DFT results

Formula, Space group, Case, Theory, Seebeck coefficient at 600 K (doping 1e+18 per cm³) [μV/K], Seebeck coefficient at 600 K (doping 1e+19 per cm³) [μV/K], Seebeck coefficient at 600 K (doping 1e+20 per cm³) [μV/K]
PtIn6Ga2O8, Fm-3m, electrons, HSE06+SOC, -354, -172, -54